1. V2AlO4 (C2/m, #12): r2SCAN+U E_form -2.77 eV atom⁻¹
2. Ba6Si (P2_1/c, #14): r²SCAN E_form -0.19 eV atom⁻¹
3. SiCO4 (Pmn2_1, #31): r2SCAN+rVV10 E_form -2.19 eV atom⁻¹
4. VAuSe3 (C2/m, #12): r2SCAN+rVV10 E_form -0.49 eV atom⁻¹